Simulation summary

Formula  Case  Method  Remark  Result
N vacancy near the interface of a SiO₂ layer on the polar faces of GaN  1.3 Å into the GaN from interface 1 (Ga-face (0001) GaN against SiO₂), site bonded to 4 Ga  r2SCAN  one site in one model; the defect moves or rebonds away from this site; includes a wider rearrangement of the stack; a lower state of another sort isn't counted; not converged with the cell's size; the same calculation in HSE06 missed its lab check  effective correlation energy U_eff at charge state +2 -0.47 eV
substitutional Ga on an Hf site near the amorphous HfO₂/amorphous In₃GaZn₂O₈ interface  layer: amorphous HfO₂, distance from interface 2: 5.8 Å, bonded atoms: 6 O  r2SCAN  one site in one model; involves a charge at which the stack's own anions bond to each other; the same calculation in HSE06 missed its lab check  effective correlation energy U_eff at charge state 0 -0.36 eV
P on In's site near the interface of Al2O3 on In-terminated InP(001)  0.9 Å into the InP from interface 1, the upper cation-terminated (001) face of InP against Al2O3, at a site bonded to 2 O + 2 P  r2SCAN  one site in one model; includes a wider rearrangement of the stack; not converged with the cell's size; a charge may be bound only by the small cell; the same calculation in HSE06 missed its lab check  effective correlation energy U_eff at charge state 0 0.89 eV
an O vacancy near the interface of orthorhombic Hf0.5Zr0.5O2(100) on amorphous Al2O3  0.1 Å into the amorphous Al2O3 from interface 2, at a site bonded to 2 Al + 1 Hf + 1 Zr  r2SCAN  one site in one model; the same calculation in HSE06 missed its lab check  effective correlation energy U_eff at charge state 0 0.77 eV
interstitial C near the interface of nitrided SiO2 on 4H-SiC(11-20)  0.9 Å into the 4H-SiC from interface 2, bonded to 1 O at charge +2, bonded to 1 N + 3 Si at charge -2  r2SCAN  one site in one model; includes a wider rearrangement of the stack; the same calculation in HSE06 missed its lab check  effective correlation energy U_eff at charge state -1 0.23 eV
substitutional Ga on an Hf site near the amorphous HfO₂/amorphous InGa₃Zn₂O₈ interface  layer: amorphous HfO₂, distance from interface 2: 5.8 Å, bonded atoms: 7 O  HSE06  one site in one model; includes a wider rearrangement of the stack; involves a charge at which the stack's own anions bond to each other; this method missed its lab check  effective correlation energy U_eff at charge state 0 -1.52 eV
H_i close to the Si(001)–HfO₂ boundary  0.8 Å into the amorphous HfO2 from interface 2, the lower (001) face of Si against HfO2, bonded to 1 O at charge +1, bonded to 2 Hf at charge -1  TASK  one site in one model; its rebonding leaves an atom further out short of a bond; its depth differs with its charge; the same calculation in HSE06 missed its lab check  effective correlation energy U_eff at charge state 0 -2.11 eV
O-vacancy defect near the interface between HfSiO₄ and Si(001)  interface 1: HfSiO₄/top Si(001) face, depth into amorphous HfSiO₄: 7.1 Å, site coordination: 2 Hf + 1 Si  HSE06  one site in one model; a nearby site is lower; a lower state of another sort isn't counted; not converged with the cell's size; a lower structure may be missing; this method missed its lab check  effective correlation energy U_eff at charge state +1 -1.74 eV
V_O near the a-SiO₂/β-Ga₂O₃(2̄01) interface  3.0 Å into β-Ga₂O₃ from interface 2, site bonded to 4 Ga  HSE06  one site in one model; includes a wider rearrangement of the stack; not converged with the cell's size; this method missed its lab check  effective correlation energy U_eff at charge state +1 -1.36 eV
Al vacancy near the interface of a SiO₂ layer on the polar faces of Al₀.₂₅Ga₀.₇₅N  1.4 Å into the Al₀.₂₅Ga₀.₇₅N from interface 2 (N-face (0001̄) Al₀.₂₅Ga₀.₇₅N against SiO₂), site bonded to 4 N  r2SCAN  one site in one model; the defect moves or rebonds away from this site; includes a wider rearrangement of the stack; the same calculation in HSE06 missed its lab check  effective correlation energy U_eff at charge state 0 -0.48 eV; effective correlation energy U_eff at charge state -1 0.64 eV
interstitial H atom in the vicinity of the a-La₂O₃/a-SiO₂ interface  depth of 4.2 Å in amorphous SiO₂ from interface 1, 1 O neighbor(s) in charge state +1, 1 Si neighbor(s) in charge state -1  TASK  one site in one model; not converged with the cell's size; its depth differs with its charge; the same calculation in HSE06 missed its lab check  effective correlation energy U_eff at charge state 0 -1.82 eV
H_i near the m-ZrO₂(001)/a-SiO₂ interface  depth of 6.8 Å in amorphous SiO₂ from interface 2, 1 O neighbor(s) in charge state +1, 1 Si neighbor(s) in charge state -1  HISS  one site in one model; its depth differs with its charge; the same calculation in HSE06 missed its lab check  effective correlation energy U_eff at charge state 0 -1.09 eV
near-interface V_O, a-Al₂O₃ on bixbyite In₂O₃(001)  layer: amorphous Al₂O₃, distance from interface 2: 5.1 Å, bonded atoms: 3 Al  TASK  one site in one model; a nearby site is lower; a lower state of another sort isn't counted; the defect moves or rebonds away from this site; a lower structure may be missing; the same calculation in HSE06 missed its lab check  effective correlation energy U_eff at charge state +1 -0.90 eV
interstitial O near the interface of amorphous HfO2 on amorphous InGaZnO4  6.9 Å into the amorphous InGaZnO4 from interface 2, bonded to 1 In + 1 O + 1 Zn at charge 0, bonded to 1 Ga + 3 Zn at charge -2  r2SCAN  one site in one model; includes a wider rearrangement of the stack; the defect moves or rebonds away from this site; not converged with the cell's size; its depth differs with its charge; the same calculation in HSE06 missed its lab check  effective correlation energy U_eff at charge state -1 -1.18 eV
interstitial O near the interface of SiO2 on Si(001) under 1.5% biaxial tension  5.1 Å into the amorphous SiO2 from interface 2, bonded to 1 O + 1 Si at charge 0, bonded to 2 Si at charge -2  r2SCAN  one site in one model; the defect moves or rebonds away from this site; not converged with the cell's size; its depth differs with its charge; the same calculation in HSE06 missed its lab check  effective correlation energy U_eff at charge state -1 0.69 eV
O interstitial near where Al₂O₃ meets the (0001) face of Al₀.₂₅Ga₀.₇₅N  3.8 Å into a-Al₂O₃ from interface 1, Ga-face Al₀.₂₅Ga₀.₇₅N(0001)/a-Al₂O₃, bonded to 2 Al + 1 O for q = 0, to 3 Al for q = -2  HISS  one site in one model; the same calculation in HSE06 missed its lab check  effective correlation energy U_eff at charge state -1 -0.59 eV